Calculated properties

According to DFT-HSE06, a Na-on-Mg substitution (NaMg) in MgZnSe₂ (space group P4̄m2) (an ordered alloy, with the pure elements as reservoirs) (remark: not checked against measurements) has a formation energy with Fermi level in mid gap of 1.64 eV, a most stable charge with Fermi level in mid gap of -1 e, a formation energy with Fermi level at valence band top (charge +1) of 2.11 eV and a formation energy with Fermi level at valence band top (charge -1) of 3.11 eV.
At the DFT-HSE06 level, Zr on Sb's site in stibnite Sb2S3 (space group Pnma) (on the 4c site with 5 S neighbours at a mean 2.70 Å, with the pure elements as reservoirs) (remark: a lower state may be missing; a hybrid suits this metal reservoir poorly; not checked against measurements) shows a formation energy with Fermi level in mid gap of -3.91 eV, a most stable charge with Fermi level in mid gap of 1 e, a formation energy with Fermi level at valence band top (charge +1) of -4.83 eV and a formation energy with Fermi level at valence band top (charge -1) of -1.98 eV.
At the r²SCAN+rVV10 with HSE06 band edges level, interstitial K in GaAlSb2 (space group P-4m2) (an ordered alloy, with the pure elements as reservoirs) (remark: a lower state may be missing; not checked against measurements) shows a formation energy with Fermi level in mid gap of 1.10 eV and a most stable charge with Fermi level in mid gap of 1 e.
At the r²SCAN with HSE06 band edges level, an interstitial Pt atom (Ptᵢ) in rhombohedral BaTiO₃ (with the pure elements as reservoirs) (remark: a lower state may be missing; not checked against measurements) shows a formation energy with Fermi level in mid gap of 4.11 eV and a most stable charge with Fermi level in mid gap of 2 e.
According to DFT-HSE06, interstitial C in zinc-blende ZnS (space group F-43m) (with the pure elements as reservoirs) (remark: a lower state may be missing; not checked against measurements) has a formation energy with Fermi level in mid gap of 5.76 eV, a most stable charge with Fermi level in mid gap of 0.00 e, a formation energy with Fermi level at valence band top (charge +3) of 3.16 eV, a formation energy with Fermi level at valence band top (charge +2) of 3.66 eV, a formation energy with Fermi level at valence band top (charge +1) of 4.34 eV and a formation energy with Fermi level at valence band top (charge 0) of 5.76 eV.
According to DFT-HSE06, Re on Al's site in Al4Sb3As (space group P-43m) (an ordered alloy, with the pure elements as reservoirs) (remark: a hybrid suits this metal reservoir poorly; not checked against measurements) has a formation energy with Fermi level in mid gap of 3.80 eV, a most stable charge with Fermi level in mid gap of 0.00 e, a formation energy with Fermi level at valence band top (charge +1) of 3.44 eV, a formation energy with Fermi level at valence band top (charge 0) of 3.80 eV and a formation energy with Fermi level at valence band top (charge -1) of 5.01 eV.
According to r²SCAN with HSE06 band edges, a Ta-on-Ga substitution (TaGa) in Ga₃AlP₄ (space group P4̄3m) (an ordered alloy, with the pure elements as reservoirs) (remark: not checked against measurements) has a formation energy with Fermi level in mid gap of 2.10 eV and a most stable charge with Fermi level in mid gap of 0.00 e.
According to DFT-HSE06, W on Al's site in InAl3P4 (space group P-43m) (an ordered alloy, with the pure elements as reservoirs) (remark: a hybrid suits this metal reservoir poorly; not checked against measurements) has a formation energy with Fermi level in mid gap of 3.60 eV, a most stable charge with Fermi level in mid gap of 1 e, a formation energy with Fermi level at valence band top (charge +2) of 2.19 eV, a formation energy with Fermi level at valence band top (charge +1) of 2.40 eV, a formation energy with Fermi level at valence band top (charge 0) of 3.83 eV and a formation energy with Fermi level at valence band top (charge -1) of 5.94 eV.
At the rev-vdW-DF2 with HSE06 band edges level, a H-on-Se substitution (HSe) in MgZn₃Se₄ (space group P4̄3m) (an ordered alloy, with the pure elements as reservoirs) (remark: not checked against measurements) shows a formation energy with Fermi level in mid gap of 2.57 eV and a most stable charge with Fermi level in mid gap of 1 e.
According to r²SCAN+rVV10 with HSE06 band edges, a Hf-on-Bi substitution (HfBi) in rhombohedral Bi₂Te₃ (with the pure elements as reservoirs) (remark: not checked against measurements) has a formation energy with Fermi level in mid gap of -1.72 eV and a most stable charge with Fermi level in mid gap of 1 e.
According to rev-vdW-DF2 with HSE06 band edges, a Sr-on-Zr substitution (SrZr) in HfZrO₄ (space group Cmmm) (with the pure elements as reservoirs) (remark: not checked against measurements) has a formation energy with Fermi level in mid gap of 3.99 eV and a most stable charge with Fermi level in mid gap of -2 e.
According to DFT-HSE06, an interstitial Ni atom (Niᵢ) in luzonite Ga₃AlAs₄ (an ordered alloy, with the pure elements as reservoirs) (remark: a lower state may be missing; a hybrid suits this metal reservoir poorly; not checked against measurements) has a formation energy with Fermi level in mid gap of 1.28 eV, a most stable charge with Fermi level in mid gap of 0.00 e, a formation energy with Fermi level at valence band top (charge +1) of 0.54 eV and a formation energy with Fermi level at valence band top (charge 0) of 1.28 eV.
At the rev-vdW-DF2 with HSE06 band edges level, a vanadium-on-Al substitution in Al₈SbAs₇ (space group F4̄3m) (an ordered alloy, on the 16e site with 3 As + 1 Sb neighbours at a mean 2.49 Å, with the pure elements as reservoirs) (remark: not checked against measurements) shows a formation energy with Fermi level in mid gap of 1.70 eV and a most stable charge with Fermi level in mid gap of 0.00 e.
According to r²SCAN+rVV10 with HSE06 band edges, an interstitial K atom (Kᵢ) in GeAsSe (space group Pnna) (with the pure elements as reservoirs) (remark: a lower state may be missing; not converged with the cell's size; not checked against measurements) has a formation energy with Fermi level in mid gap of -1.00 eV and a most stable charge with Fermi level in mid gap of 1 e.
At the rev-vdW-DF2 with HSE06 band edges level, a N-on-P substitution (NP) in InAlP₂ (space group P4̄m2) (with the pure elements as reservoirs) (remark: not checked against measurements) shows a formation energy with Fermi level in mid gap of 0.34 eV and a most stable charge with Fermi level in mid gap of 0.00 e.
According to DFT-HSE06, an interstitial Pt atom (Ptᵢ) in cubic SrTiO₃ (with the pure elements as reservoirs) (remark: a lower state may be missing; a hybrid suits this metal reservoir poorly; not checked against measurements) has a formation energy with Fermi level in mid gap of 2.98 eV, a most stable charge with Fermi level in mid gap of 2 e, a formation energy with Fermi level at valence band top (charge +4) of -1.06 eV, a formation energy with Fermi level at valence band top (charge +3) of -0.84 eV and a formation energy with Fermi level at valence band top (charge +2) of -0.35 eV.